compound, space group, case, functional, result
Ba₂La₂CoTe₂O₁₂, "R3̄, #148", "(011̄5) face, terminated by LaO₂ over Ba", r2SCAN+U, energy of occupied surface states above the valence band maximum 0.17 eV; energy of the lowest unoccupied surface state below the CBM 1.47 eV; isotropic surface stress f (tensile positive) 1.1 N/m
SrTi₂O₅, "C2, #5", "(201̄) face, terminated by a half layer of Sr over O", DFT-r2SCAN, average surface energy of the two slab faces 1.01 J/m2; tensile surface stress averaged over both faces and all in-plane directions 1.8 N/m